Computed values

Compound & Symmetry & System & Method & Result \\
\hline
Cu2 La1 Mg1 Sb2 & P-3m1 & - & PBEsol & volume 20.9 Å³/atom \\
B2 Hf3 N1 & P-3m1 & uniaxial strain ε = -1.2% along [0001] & SCAN+rVV10 & density of states within about 0.2 eV of the Fermi level 0.240 states/eV per atom \\